Calculated properties

| Compound | Symmetry | Theory | Result |
|---|---|---|---|
| V<sub>4</sub>GeC<sub>2</sub> | Cmcm | r²SCAN | electric field gradient V<sub>zz</sub> at Ge 1.87 ×10²¹ V/m²; germanium electric field gradient (EFG) asymmetry parameter 0.98; magnitude of the Ge quadrupole coupling constant 8.85 MHz; highest NQR transition frequency for Ge 1.36 MHz; electric field gradient V<sub>zz</sub> at C -0.63 ×10²¹ V/m²; carbon electric field gradient (EFG) asymmetry parameter 0.40 |
| VH<sub>2</sub>P<sub>3</sub>O<sub>10</sub> | P2<sub>1</sub>/c | r2SCAN+U | electric field gradient V<sub>zz</sub> at V 7.30 ×10²¹ V/m²; vanadium electric field gradient (EFG) asymmetry parameter 0.86; magnitude of the V quadrupole coupling constant 9.18 MHz; highest NQR transition frequency for V 1.81 MHz |
| HoPt<sub>3</sub> | Pm-3m | r²SCAN | electric field gradient V<sub>zz</sub> at Ho 0.00 ×10²¹ V/m² |
| Ba<sub>3</sub>Sn<sub>4</sub>Bi | I4/mcm | r²SCAN | electric field gradient V<sub>zz</sub> at Sn 7.91 ×10²¹ V/m²; tin electric field gradient (EFG) asymmetry parameter 0.26; electric field gradient V<sub>zz</sub> at Bi 21.8 ×10²¹ V/m²; bismuth electric field gradient (EFG) asymmetry parameter 0.00; magnitude of the Bi quadrupole coupling constant 222 MHz; highest NQR transition frequency for Bi 37.0 MHz |